DFT results

Q: What does rev-vdW-DF2 with spin-orbit coupling give for a bilayer of MoSiGeN4 (N-Ge-N-Mo-N-Si-N from the bottom) on MoSiGeN4 (N-Si-N-Mo-N-Ge-N from the bottom) in AbBcBbA CbBaBbC stacking (stacking order: bottom → top, anions: uppercase) (remark: not checked against measurements)?
A: The computed energy gap is 1.25 eV.

Task: estimate the LDA result for Zn/Hf co-doped rocksalt Al0.67Sc0.33N with 8.33% Zn and 8.33% Hf on the cation sites (cell and ions relaxed to zero stress, single Al24Sc16Hf4Zn4N48 SQS cell) (remark: the same calculation in HSE06 missed its lab check).
Answer: computed energy gap (counting any defect levels) 0.25 eV

Q: What does HSE06 on r2SCAN+rVV10 geometries give for polar orthorhombic (Pca21) HfO2 with In on 6.25% of the cation sites and compensating vacancies on 1.56% of the O sites ((111) film at -2% biaxial strain, one quasi-random Hf30In2O63 cell, uniform polarization reversal with oxygen crossing the cation planes, through Pbcm)?
A: The computed energy gap (at the transition state) is 5.04 eV.

Q: What does LDA give for monoclinic (P21/c) Hf0.5Zr0.5O2 with Se on 6.25% of the anion sites (cell and ions relaxed to zero stress, single Hf16Zr16O60Se4 SQS cell) (remark: not checked against measurements)?
A: The computed energy gap (counting any defect levels) is 1.48 eV.

Task: estimate the r2SCAN result for polar orthorhombic Hf0.5Zr0.5O2 (space group 29) with cation-site Gd at 6.25% and compensating O vacancies on 1.56% of the O sublattice (epitaxially strained to the (001) plane of the polar phase at +2% biaxial strain, in its own lowest-energy orientation, single Hf15Zr15Gd2O63 SQS) (remark: not checked against measurements; 4f levels left out).
Answer: computed energy gap (counting any defect levels) 3.89 eV

Q: What does PBEsol give for antipolar orthorhombic (Pbca) HfO2 with Sc on 12.5% of the cation sites and compensating vacancies on 3.12% of the O sites (clamped to the polar phase's (111) plane at -2% biaxial strain, in its own lowest orientation, one quasi-random Hf28Sc4O62 cell) (remark: not checked against measurements)?
A: The computed energy gap (counting any defect levels) is 3.82 eV.

Q: What does HSE06 on r2SCAN+rVV10 geometries give for wurtzite-type AlN with boron substituted on 4.17% and lanthanum on 4.17% of the cation sites (cell and ions relaxed to zero stress, single Al44B2La2N48 SQS cell) (remark: this method missed its lab check)?
A: The computed energy gap (counting any defect levels) is 4.75 eV.

Task: estimate the LDA result for Ca+Ge co-substituted GaN in the zinc blende structure (cation site fractions: Ca 4.17%, Ge 4.17%) (cell and ions relaxed to zero stress, single Ga44Ca2Ge2N48 SQS cell) (remark: the same calculation in HSE06 missed its lab check).
Answer: computed energy gap (counting any defect levels) 1.35 eV

Task: estimate the HSE06 on r2SCAN+rVV10 geometries result for N-doped Pca2₁ HfO2 with N substituting on 3.12% of the anion sublattice and compensating O vacancies on 1.56% of O sites (clamping: polar-phase (001) plane at -2% biaxial strain, orientation: lowest in energy for this phase, cell: Hf32O61N2) (remark: not checked against measurements).
Answer: computed energy gap (counting any defect levels) 4.88 eV

Task: estimate the PBEsol result for wurtzite-type AlN with calcium substituted on 8.33% and titanium on 8.33% of the cation sites ((0001) layer biaxially strained by -1%, one Al40Ca4Ti4N48 quasirandom cell, no configurational averaging) (remark: the same calculation in HSE06 missed its lab check).
Answer: computed energy gap (counting any defect levels) 1.72 eV

Task: estimate the HSE06 on r2SCAN+rVV10 geometries result for a heterobilayer of ZrSSe over HfSe2, stacked AbC BaC, with atomic planes Se, Zr, S from the bottom up in the upper layer (stacking written from the bottom layer up, anion sites capitalized, lattice mismatch fully accommodated by strain) (remark: not checked against measurements).
Answer: computed energy gap 1.13 eV

Task: estimate the HSE06 on r2SCAN+rVV10 geometries result for zinc blende Zn0.67Mg0.33O with Sc on 12.5% of the cation sites and compensating vacancies on 6.25% of the cation sites (stress-free, one quasi-random Zn23Mg16Sc6O48 cell) (remark: this method missed its lab check).
Answer: computed energy gap (counting any defect levels) 3.26 eV